Computed values

compound  space group  functional  result
brannerite-type MnV2O6  C2/m  r2SCAN+U  rms displacement of O along the a axis at 298 K 0.091 angstrom; root mean square displacement (RMSD) of O along the crystallographic b axis at 298 K 0.089 angstrom; root-mean-square displacement of oxygen along the c axis at 298 K 0.092 angstrom
NaK2BP2  C2/m  r2SCAN+rVV10  rms displacement of K along the a axis at 298 K 0.188 angstrom; root mean square displacement (RMSD) of K along the crystallographic b axis at 298 K 0.152 angstrom; root-mean-square displacement of potassium along the c axis at 298 K 0.160 angstrom; rms displacement of Na along the a axis at 298 K 0.166 angstrom; root mean square displacement (RMSD) of Na along the crystallographic b axis at 298 K 0.161 angstrom; root-mean-square displacement of sodium along the c axis at 298 K 0.171 angstrom
Cu2SiS3  Fdd2  r2SCAN  rms displacement of Cu along the a axis at 298 K 0.123 angstrom; root mean square displacement (RMSD) of Cu along the crystallographic b axis at 298 K 0.119 angstrom; root-mean-square displacement of copper along the c axis at 298 K 0.121 angstrom; rms displacement of Si along the a axis at 298 K 0.084 angstrom; root mean square displacement (RMSD) of Si along the crystallographic b axis at 298 K 0.082 angstrom; root-mean-square displacement of silicon along the c axis at 298 K 0.081 angstrom
Cu2Sc2O5  Pna21  r2SCAN  rms displacement of O along the a axis at 298 K 0.072 angstrom; root mean square displacement (RMSD) of O along the crystallographic b axis at 298 K 0.080 angstrom; root-mean-square displacement of oxygen along the c axis at 298 K 0.072 angstrom
Fe2Cu2Sr3O5S2  I4/mmm  r2SCAN  root-mean-square displacement of strontium along the c axis at 298 K 0.102 angstrom; u_rms of Sr perpendicular to c at 298 K 0.085 angstrom; root-mean-square displacement of copper along the c axis at 298 K 0.124 angstrom; u_rms of Cu perpendicular to c at 298 K 0.137 angstrom; root-mean-square displacement of iron along the c axis at 298 K 0.071 angstrom; u_rms of Fe perpendicular to c at 298 K 0.069 angstrom
InScCu2O4  P-3m1  r2SCAN  root-mean-square displacement of copper along the c axis at 298 K 0.067 angstrom; u_rms of Cu perpendicular to c at 298 K 0.133 angstrom; root-mean-square displacement of scandium along the c axis at 298 K 0.092 angstrom; u_rms of Sc perpendicular to c at 298 K 0.066 angstrom; root-mean-square displacement of indium along the c axis at 298 K 0.089 angstrom; u_rms of In perpendicular to c at 298 K 0.065 angstrom
layered CoLiO2  R-3m  r2SCAN+U  root-mean-square displacement of lithium along the c axis at 298 K 0.099 angstrom; u_rms of Li perpendicular to c at 298 K 0.111 angstrom; root-mean-square displacement of cobalt along the c axis at 298 K 0.055 angstrom; u_rms of Co perpendicular to c at 298 K 0.045 angstrom; root-mean-square displacement of oxygen along the c axis at 298 K 0.065 angstrom; u_rms of O perpendicular to c at 298 K 0.060 angstrom
CoGd7I12  P1  r2SCAN+rVV10  rms displacement of Gd along the a axis at 298 K 0.112 angstrom; root mean square displacement (RMSD) of Gd along the crystallographic b axis at 298 K 0.112 angstrom; root-mean-square displacement of gadolinium along the c axis at 298 K 0.110 angstrom; rms displacement of Co along the a axis at 298 K 0.095 angstrom; root mean square displacement (RMSD) of Co along the crystallographic b axis at 298 K 0.094 angstrom; root-mean-square displacement of cobalt along the c axis at 298 K 0.093 angstrom
LuSBr  Pmmn  r2SCAN+rVV10  rms displacement of Br along the a axis at 298 K 0.109 angstrom; root mean square displacement (RMSD) of Br along the crystallographic b axis at 298 K 0.173 angstrom; root-mean-square displacement of bromine along the c axis at 298 K 0.116 angstrom
CsKSiSeS2  C2/m  r2SCAN+rVV10  rms displacement of Si along the a axis at 298 K 0.127 angstrom; root mean square displacement (RMSD) of Si along the crystallographic b axis at 298 K 0.129 angstrom; root-mean-square displacement of silicon along the c axis at 298 K 0.141 angstrom; rms displacement of Se along the a axis at 298 K 0.134 angstrom; root mean square displacement (RMSD) of Se along the crystallographic b axis at 298 K 0.206 angstrom; root-mean-square displacement of selenium along the c axis at 298 K 0.140 angstrom
GaSbO4  I41md  r2SCAN  root-mean-square displacement of gallium along the c axis at 298 K 0.051 angstrom; u_rms of Ga perpendicular to c at 298 K 0.064 angstrom; root-mean-square displacement of antimony along the c axis at 298 K 0.045 angstrom; u_rms of Sb perpendicular to c at 298 K 0.052 angstrom; root-mean-square displacement of oxygen along the c axis at 298 K 0.060 angstrom; u_rms of O perpendicular to c at 298 K 0.074 angstrom
In3TlS5  C2/m  r2SCAN  rms displacement of Tl along the a axis at 298 K 0.233 angstrom; root mean square displacement (RMSD) of Tl along the crystallographic b axis at 298 K 0.180 angstrom; root-mean-square displacement of thallium along the c axis at 298 K 0.175 angstrom; rms displacement of In along the a axis at 298 K 0.141 angstrom; root mean square displacement (RMSD) of In along the crystallographic b axis at 298 K 0.117 angstrom; root-mean-square displacement of indium along the c axis at 298 K 0.120 angstrom
melilite-type FeBa2Ge2O7  -  r2SCAN+U  root-mean-square displacement of oxygen along the c axis at 298 K 0.099 angstrom; u_rms of O perpendicular to c at 298 K 0.117 angstrom
KNdTe2  R-3m  r2SCAN+rVV10  root-mean-square displacement of potassium along the c axis at 298 K 0.131 angstrom; u_rms of K perpendicular to c at 298 K 0.146 angstrom; root-mean-square displacement of neodymium along the c axis at 298 K 0.120 angstrom; u_rms of Nd perpendicular to c at 298 K 0.102 angstrom; root-mean-square displacement of tellurium along the c axis at 298 K 0.111 angstrom; u_rms of Te perpendicular to c at 298 K 0.109 angstrom
CaBaGe  Pnma  r2SCAN  rms displacement of Ba along the a axis at 298 K 0.126 angstrom; root mean square displacement (RMSD) of Ba along the crystallographic b axis at 298 K 0.131 angstrom; root-mean-square displacement of barium along the c axis at 298 K 0.129 angstrom; rms displacement of Ca along the a axis at 298 K 0.115 angstrom; root mean square displacement (RMSD) of Ca along the crystallographic b axis at 298 K 0.112 angstrom; root-mean-square displacement of calcium along the c axis at 298 K 0.119 angstrom
CaBaP4O12  P21/c  r2SCAN  rms displacement of P along the a axis at 298 K 0.082 angstrom; root mean square displacement (RMSD) of P along the crystallographic b axis at 298 K 0.090 angstrom; root-mean-square displacement of phosphorus along the c axis at 298 K 0.092 angstrom; rms displacement of O along the a axis at 298 K 0.111 angstrom; root mean square displacement (RMSD) of O along the crystallographic b axis at 298 K 0.120 angstrom; root-mean-square displacement of oxygen along the c axis at 298 K 0.121 angstrom